Computed values

ωB97M-V/SMD//B3LYP-D4 with 12 explicit outer waters gives complex formation in water (C₆H₁₂NO₄⁻ + [In(H₂O)₆]³⁺ ⇌ [In(C₆H₁₂NO₄)(H₂O)₃]²⁺ + 3 H₂O) (ligand, in any protonation state: bicinate) (remark: this method missed its lab check; the method's mean absolute error on like measurements is 1.8 log units) a log stability constant (log₁₀ K) at 25 °C of 11.1 and a standard Gibbs free energy change for the reaction at 25 °C of -63.4 kJ mol⁻¹.

ωB97M-V//ωB97X-D3(BJ) predicts that the gas-phase reaction IrOF₄⁻ → IrOF₃⁻ + F (remark: not checked against measurements; a ground state's spin is unsure) has a fragmentation energy at 0 K of 2.94 eV.

r²SCAN predicts that the Hfᵢ defect in baddeleyite-type HfO₂ (q = +4) (remark: such values missed their lab check, which had only other elements; the frozen core may make Hf's shifts 10 to 20% too large) has an initial-state chemical shift of the hafnium 4f binding energy for one atom 0.0 Å from the centre of the defect, referenced to the perfect lattice of 0.81 eV, an initial-state chemical shift of the hafnium 4f binding energy for one atom 2.7 Å from the centre of the defect, referenced to the perfect lattice of 1.00 eV, an initial-state chemical shift of the hafnium 4f binding energy for one atom 2.9 Å from the centre of the defect, referenced to the perfect lattice of 0.89 eV, an initial-state ΔE_B(Hf 4f), defective minus perfect crystal, for a single atom 3.0 Å from the defect centre (lower signed value of 2 site types there) of 0.79 eV, a Hf 4f BE shift vs. defect-free bulk in the initial-state approximation (single atom 3.0 Å from the defect centre, higher-valued of 2 environments at this distance) of 0.91 eV and an initial-state chemical shift of the hafnium 4f binding energy for one atom 3.2 Å from the centre of the defect, referenced to the perfect lattice of 0.66 eV.

optB88-vdW//rev-vdW-DF2 predicts that the elementary step N₂H₄* → 2 NH₂* over Ru(0001) in the presence of 1.9 coadsorbed acac ligands per nm² (1.59 nm² cell, acac: acetylacetonate) (remark: not checked against measurements) has a ΔE_rxn (species adsorbed separately) of -1.06 eV.